DFT results

FeCo4Pt, (10-10)-oriented film, about 10 Å thick, with manganese in place of the outermost cobalt by HSE06 -> density of states within about 0.2 eV of the Fermi energy 0.346 states/eV per atom, spin polarisation near the Fermi level -43.46 %, largest atomic spin magnetic moment 4.068 Bohr magnetons